monoclinic (P21/c) ZrO2 with Ga on 12.5% of the cation sites and compensating vacancies on 3.12% of the O sites (clamped to the polar phase's (001) plane at -2% biaxial strain, in its own lowest orientation, one quasi-random Zr28Ga4O62 cell) was studied in DFT (LDA) (remark: not checked against measurements), where its tr(ε^S)/3 (static, relative) equals 18.8, its strain-clamped static relative permittivity normal to the film, longest cell axis out of plane and unique twofold axis in plane equals 16.7, its mean electronic dielectric constant equals 5.22, its smallest principal component of the clamped static dielectric tensor equals 16.5, its intermediate principal static dielectric constant at constant strain equals 19.3 and its largest principal static dielectric constant at fixed strain equals 20.7.
the gas-phase dissociative electron attachment e⁻ + HfCl4(PH3) → HfCl4⁻ + PH3 was studied in r2SCAN-D4//ωB97X-D3(BJ) (remark: not checked against measurements), where its thermochemical reaction threshold ΔE(0 K) equals -0.73 eV.
Within HISS + transition-state theory with a kT/h prefactor, vacant O site near the boundary between non-crystalline HfO$_2$ and non-crystalline InGa$_3$Zn$_2$O$_8$ (1.7 Å into the amorphous InGa3Zn2O8 from interface 2, total charge +1, reaction: H in the O vacancy → the vacancy + H on a nearby anion) (remark: one path at one site in one model; more than one step, with one saddle converged; not checked against measurements) is found to have a log10 of the ZPE-corrected forward rate constant in s⁻¹ at 125 °C of -1.7, a log10 of the ZPE-corrected forward rate constant in s⁻¹ at 400 °C of 4.5, a log10 k$_r$ (s⁻¹, ZPE-corrected, T = 125 °C) of -3.2 and a log10 k$_r$ (s⁻¹, ZPE-corrected, T = 400 °C) of 3.6.
The reaction GaMe3 → GaMe2* + Me* (GaMe3 = trimethylgallium) on TiN(100) (clean surface) (lateral cell area 1.16 nm², under 10 Pa of gas) was studied in transition-state theory on optB88-vdW//r2SCAN+rVV10 (remark: r2SCAN+rVV10 missed its lab check on sticking probabilities; the product can fall back, so it assumes a further step that takes 1 s; the saddle may be that of another motion; with estimated vibrations), where its log10 of the site-normalized net reaction rate in s⁻¹ at 150 °C, with competing channels neglected equals -6.6, its log10 of the site-normalized net reaction rate in s⁻¹ at 250 °C, with competing channels neglected equals -7.9, its log10 of the site-normalized net reaction rate in s⁻¹ at 350 °C, with competing channels neglected equals -9.0 and its log10 of the site-normalized net reaction rate in s⁻¹ at 450 °C, with competing channels neglected equals -9.8.
Within ωB97M-V//ωB97X-D3(BJ), the gas-phase dissociation GaMe3(C2H4)⁺ → GaMe3 + C2H4⁺ (remark: not checked against measurements) is found to have a ΔE of dissociation at 0 K of 2.29 eV.
the gas-phase oxidative addition Pt(CH3)2(cod) + SiH4 → PtH(SiH3)(CH3)2(cod) (cod: 1,5-cyclooctadiene) was studied in ωB97M-V//ωB97X-D3(BJ) (remark: this method missed its lab check on activation energies), where its activation enthalpy ΔH‡ at 298 K for the singlet pathway from isolated reactants equals 57.8 kJ mol⁻¹.
Within HSE06 ΔSCF on r2SCAN+rVV10 geometries, a Si atom (in F3Si; bonded to 3 F, and to O and F of the surface) of reacted SiF4 (split into F3Si (on Al, F and O) and F (on Al)) on non-crystalline Al$_2$O$_3$ carrying 7.2 fluorine atoms per nm² of surface (0.90 nm⁻² coverage) (remark: its lab check passed, but had no case like this; one small patch, and a learned potential made the glass; the surface is metastable, as it has a lower form; other products may be lower) is found to have a Si 2p3/2 core-level binding energy (CLBE, from the surface's pre-adsorption vacuum level, aligned to one measured peak) of 111.08 eV.
Within ωB97X-D3(BJ), gaseous ZrCl2Br⁻ (singlet, anion of: bromodichlorozirconium) (remark: a ground state's spin is unsure) is found to have a distance from central Zr to ligand Cl of 2.400 Å, a Zr–Br distance of 2.560 Å, a smallest bromine–zirconium–chlorine angle of 118 deg, a maximum Br–Zr–Cl valence angle of 119 deg and an angle between two Zr–Cl bonds of 123 deg.
the reaction CH2CCH2* + O* → CH2CCH* + OH* on Ru(0001) was studied in rev-vdW-DF2 (remark: this method missed its lab check), where its activation barrier from reactants adsorbed at infinite separation equals 1.43 eV.
Within DFT (r2SCAN), an O atom (bonded to 3 Ga; 3.84 Å from the defect) at interstitial H (charge -1; as a hydroxyl; nearest metals Ga at 2.2 Å, Ga at 2.7 Å, Ga at 3.0 Å, Ga at 3.2 Å and Ga at 3.3 Å) in amorphous Ga$_2$O$_3$ (a-Ga$_2$O$_3$) (remark: not checked against measurements; a learned potential made the glass; metals trap two of the electrons, and in HSE06 such forms are almost never as stable as charge +1; includes a lasting rearrangement of the glass; without the cell's charged background, about 0.2 eV higher per unit of positive charge; with the core hole its sign may differ) is found to have a ΔE$_B$(O 1s, initial state) with respect to the pristine-film O average of 0.61 eV and an initial-state O 1s core-level binding energy shift relative to the same atom in the defect-free structure of -0.26 eV.
Within DFT (r2SCAN), an O atom (of a hydroxyl; neighbours Zn at 2.09 Å (which has 4 O), In at 2.16 Å (6 O), Zn at 2.18 Å (6 O); H at 0.977 Å; 0.98 Å from the defect) at interstitial H (charge +1; as a hydroxyl; nearest metals Zn at 2.4 Å, Zn at 2.6 Å, In at 2.7 Å, In at 2.7 Å and In at 2.8 Å) in amorphous indium gallium zinc oxide with an atomic ratio of In:Ga:Zn = 2:2:1 (remark: such values missed their lab check; a learned potential made the glass) is found to have a ¹⁷O NMR quadrupolar coupling parameter C_Q of -5.54 MHz and a quadrupolar asymmetry of 0.56.
the gas-phase dissociation PH2(NMe2) → PH2 + NMe2 was studied in CCSD(T)//ωB97X-D3(BJ) (remark: not checked against measurements), where its bond strength (BDE, 0 K) equals 2.80 eV.
Within DFT (r2SCAN), an O atom (bonded to 3 In; 3.63 Å from the defect) at an O vacancy (charge +2; the missing O was bonded to 3 In and 1 Zn; nearest metals Zn at 2.5 Å, In at 2.6 Å, In at 2.7 Å, In at 2.7 Å and In at 3.0 Å) in a-InZnO (In:Zn = 5:1) (remark: such values missed their lab check; a learned potential made the glass) is found to have a ¹⁷O NMR quadrupolar coupling parameter C_Q of 5.44 MHz and a quadrupolar asymmetry of 0.57.
Yb-substituted AlN in the layered hexagonal phase, kept flat, with Yb at 25% cation-site occupancy (fully relaxed, single Al$_{36}$Yb$_{12}$N$_{48}$ SQS) was studied in HSE06 on r2SCAN+rVV10 geometries (remark: not checked against measurements; 4f levels left out), where its valence band top measured from that of the wurtzite phase, using anion alignment equals 1.20 eV and its conduction-band offset relative to the wurtzite phase, aligned at the anions equals -0.24 eV.
Within ωB97X-D3(BJ), the gas-phase silylation Mo((CH3)3CN)2(N(CH3)2)2 + SiH4 → Mo((CH3)3CN)2(N(CH3)2)(SiH3) + HN(CH3)2 is found to have a Mo–N interatomic distance for the bond that reacts in the first reactant of 1.96 Å, a MBO(Mo–N) for the reacting bond in the first reactant of 0.81, a Hirshfeld partial charge on the Mo atom of the first reactant of 0.76 e, a length of the reacting H–Si bond in the second reactant of 1.48 Å and a second-reactant Mayer bond order for the H–Si bond that undergoes reaction of 0.96.
The etch step (*N)2SiF2 + HF(g) + MeOH(g) → (*N)SiF3 + *NH + CH3OH(g) (HF breaking the Si-N back bond, with MeOH as the proton's relay; once the site has reacted with 1 HF; the site also has a dative bond to *NH2) on β-Si3N4(0001) with 6.0 NH2 and 6.0 NH per nm² (1.50 nm² cell) was studied in RPBE//r2SCAN+rVV10 (remark: r2SCAN+rVV10 missed its lab check on barriers; a lower path may exist), where its TS energy relative to isolated reactants equals 1.06 eV and its reverse activation energy relative to the adsorbed products equals 0.77 eV.